1. V<sub>2</sub>Ca<sub>2</sub>O<sub>7</sub>(001) surface [P-1, triclinic]: band alignment (HSE06, as a correction to r2SCAN) (remark: about 0.3 eV more on a face of like energy) HSE06 valence band offset (hole barrier) from cubic SiC 1.32 eV
2. HfTiO4 [P21212], (111) surface: band alignment (HSE06, as a correction to r2SCAN) (remark: about 0.6 eV more on a face of like energy) HSE06 valence band offset (hole barrier) from cubic SiC 1.89 eV
3. Ag3VO4 [C2/c], (11-1) surface: band alignment (HSE06, as a correction to r2SCAN) (remark: about 0.6 eV less on a face of like energy) HSE06 valence band offset (hole barrier) from cubic SiC 0.02 eV, minimum band offset relative to cubic SiC at the most stable surface (HSE06) 0.02 eV